With DFT-r2SCAN, we obtain for Cr3MgTe6 [#162] a self-consistent anisotropy field in r2SCAN of 18.0 T, a self-consistent magnetic hardness κ in r2SCAN of 4.91, a self-consistent bound on the energy product in r2SCAN of 28 kJ/m³ and a magnetisation μ0M in r2SCAN of 0.37 T.

With DFT-r2SCAN, we obtain for Co12Fe3W2Y2 [#166] a self-consistent anisotropy field in r2SCAN of 2.4 T, a self-consistent magnetic hardness κ in r2SCAN of 1.00, a self-consistent bound on the energy product in r2SCAN of 275 kJ/m³ and a magnetisation μ0M in r2SCAN of 1.18 T.

With DFT-r2SCAN, we obtain for FePdPt [#107] a self-consistent anisotropy field in r2SCAN of 6.2 T, a self-consistent magnetic hardness κ in r2SCAN of 1.70, a self-consistent bound on the energy product in r2SCAN of 226 kJ/m³ and a magnetisation μ0M in r2SCAN of 1.07 T.

With DFT-r2SCAN, we obtain for BFe12P5 [#189] a self-consistent anisotropy field in r2SCAN of 2.0 T, a self-consistent magnetic hardness κ in r2SCAN of 0.87, a self-consistent bound on the energy product in r2SCAN of 360 kJ/m³ and a magnetisation μ0M in r2SCAN of 1.35 T.

With DFT-r2SCAN, we obtain for CFe6W2 [#47] a self-consistent anisotropy field in r2SCAN of 6.4 T, a self-consistent magnetic hardness κ in r2SCAN of 1.44, a self-consistent bound on the energy product in r2SCAN of 471 kJ/m³ and a magnetisation μ0M in r2SCAN of 1.54 T.

With DFT-r2SCAN, we obtain for Ir5Mn7 [#47] a self-consistent anisotropy field in r2SCAN of 4.4 T, a self-consistent magnetic hardness κ in r2SCAN of 2.89, a self-consistent bound on the energy product in r2SCAN of 14 kJ/m³ and a magnetisation μ0M in r2SCAN of 0.26 T.

With DFT-r2SCAN, we obtain for BiFe3 [#194] a self-consistent anisotropy field in r2SCAN of 2.3 T, a self-consistent magnetic hardness κ in r2SCAN of 0.88, a self-consistent bound on the energy product in r2SCAN of 457 kJ/m³ and a magnetisation μ0M in r2SCAN of 1.51 T.

Calculations on Fe5P3W [#38] with DFT-r2SCAN yield a self-consistent anisotropy field in r2SCAN of 3.1 T, a self-consistent magnetic hardness κ in r2SCAN of 1.09, a self-consistent bound on the energy product in r2SCAN of 339 kJ/m³ and a magnetisation μ0M in r2SCAN of 1.31 T.

Calculations on Fe2Pd2Pt [I4/mmm] with DFT-r2SCAN yield a self-consistent anisotropy field in r2SCAN of 7.1 T, a self-consistent magnetic hardness κ in r2SCAN of 1.71, a self-consistent bound on the energy product in r2SCAN of 295 kJ/m³ and a magnetisation μ0M in r2SCAN of 1.22 T.

With DFT-r2SCAN, we obtain for low-temperature phase MnBi [P63/mmc] a self-consistent anisotropy field in r2SCAN of 2.9 T, a self-consistent magnetic hardness κ in r2SCAN of 1.24, a self-consistent bound on the energy product in r2SCAN of 180 kJ/m³ and a magnetisation μ0M in r2SCAN of 0.95 T.

With DFT-r2SCAN, we obtain for C14 Laves phase Fe2Ta a self-consistent anisotropy field in r2SCAN of 1.1 T, a self-consistent magnetic hardness κ in r2SCAN of 0.68, a self-consistent bound on the energy product in r2SCAN of 306 kJ/m³ and a magnetisation μ0M in r2SCAN of 1.24 T.